Computed values

Q: What does HSE06 give for As5Ga4In in #44?
A: The computed smallest valence-to-conduction band gap at the same k-point is 0.704 eV.
When Ga0.8In0.2As (alloy, F-43m) is measured, the band gap is 1.13 eV (film, 300 K, direct, epitaxial single crystal on (100) GaAs, n = 1e17 to 1e18 cm-3, electroreflectance).